{"formula": "Pb4SnSe5", "sg": "I4/mmm", "xc": "MACE-MPA-0 (machine-learned potential)", "shear modulus (Hill average) [GPa]": 21.33, "Young's modulus (Hill average) [GPa]": 55.11, "elastic constant C11 [GPa]": 71.37, "elastic constant C12 [GPa]": 44.26, "elastic constant C13 [GPa]": 16.44, "elastic constant C33 [GPa]": 99.87}
{"formula": "SnGe2SeTe2", "sg": "P3m1", "xc": "GGA-PBE", "lattice constant a [Å]": 4.237, "lattice constant c [Å]": 10.97}
{"formula": "wurtzite ZnS", "sg": "P63mc", "case": "(10-10) surface, 6.7 Å film", "xc": "GGA-PBEsol", "ionization potential [eV]": 6.06, "measured": "ZnS (phase not stated): ionisation energy 7.6 eV"}
{"formula": "ScAlO3", "sg": "Imma", "xc": "mBJ", "hole mass (harmonic mean over directions) [m_e]": 1.642}
{"formula": "Ni2GeSi", "sg": "Pmm2", "case": "(110) surface, 4.5 Å film", "xc": "GGA-PBEsol", "density of states within about 0.2 eV of the Fermi level [states/eV per atom]": 0.389}
{"formula": "Pt2Au", "sg": "C2/c", "xc": "GGA-PBEsol", "density of states within about 0.4 eV of the Fermi level [states/eV per atom]": 1.179}
{"formula": "3C-SiC", "sg": "F-43m", "case": "(110) surface, 10.8 Å film, hydrogen-capped", "xc": "r²SCAN+D3(BJ)", "ionization potential [eV]": 5.30}
{"formula": "Al2O3", "case": "slab model of the (0001) surface, film thickness ~9 Å", "xc": "SCAN", "electron affinity [eV]": 1.41}
{"formula": "Zn2SiO4 phase II", "case": "gallium substituting for silicon, on 1 of 4 sublattice sites", "xc": "MACE-MPA-0 (machine-learned potential)", "substitution energy [eV]": 4.14}
{"formula": "rhombohedral graphite (C)", "sg": "R-3m", "case": "2D slab, thickness of 2 layers", "xc": "rev-vdW-DF2", "cleavage energy [J/m2]": 0.38}
{"formula": "LiPbOI", "sg": "C2/m", "xc": "MACE-MPA-0 (machine-learned potential)", "remark": "without LO-TO splitting", "highest zone-center phonon [cm-1]": 539}
{"formula": "Ta2W2MoN5", "sg": "P3m1", "case": "neutral tantalum vacancy (site 1 of 2), 40-atom simulation cell, with respect to the elemental phases", "xc": "PET-MAD-S 1.6 (machine-learned potential)", "formation energy [eV]": -0.46}
{"formula": "ordered ZnTe0.75Se0.25", "sg": "P-43m", "xc": "GGA-PBEsol", "remark": "doubtful", "static dielectric constant": 11.5}
{"formula": "HfGa2-type TiAl2", "case": "(001) face, t_film = 12.0 Å", "xc": "LDA", "surface energy [J/m2]": 1.85}
{"formula": "HfLiGa", "sg": "P-6m2", "case": "(11-20) face, t_film = 6.6 Å", "xc": "GGA-PBEsol", "work function [eV]": 3.71}
{"formula": "TaVNbWO8", "sg": "Imm2", "xc": "r²SCAN", "formation energy [eV/atom]": -2.59}